Formula & System & Theory & Remark & Quadrupole coupling C_Q of ⁶⁷Zn [MHz] & Field-gradient asymmetry η \\
\hline
glassy InGaZnO$_{4}$ & Zn atom (bonded to 5 O at 1.94 to 2.33 Å), quenched sample no. 1, free of defects & r2SCAN & such values missed their lab check; a learned potential made the glass & -18.0 & 0.34 \\